{"compound": "monoclinic Al3P2As", "space_group": "C2/m, No. 12", "system": "cell parameters taken from Ga3P2As", "method": "PBEsol", "computed band gap [eV]": 0.28}
{"compound": "tetragonal calcium zinc sulfide (CaZn4S5)", "space_group": "I-4m2, No. 119", "method": "HSE06", "computed band gap [eV]": 3.15}
{"compound": "orthorhombic Sr2Au2AsPO8", "space_group": "Amm2, No. 38", "method": "PBEsol", "computed band gap [eV]": 1.34}
{"compound": "orthorhombic Nb5Zn intermetallic", "space_group": "Cmmm, No. 65", "method": "r2SCAN+rVV10", "computed band gap [eV]": 0.00}
{"compound": "Rb2NaLiTe2", "space_group": "P-4m2", "method": "evGW@r2SCAN", "computed band gap [eV]": 4.33}
{"compound": "tetragonal tin germanide (Sn3Ge5)", "space_group": "P-4m2, No. 115", "system": "(110) biaxial strain, ε = -1.5%", "method": "rSCAN", "computed band gap [eV]": 0.00}
{"compound": "BeZn3SSe3", "space_group": "P3m1", "method": "HSE06", "computed band gap [eV]": 2.95}
{"compound": "tetragonal MgZnGeSiP4", "space_group": "I-4, No. 82", "method": "DSH", "computed band gap [eV]": 2.20}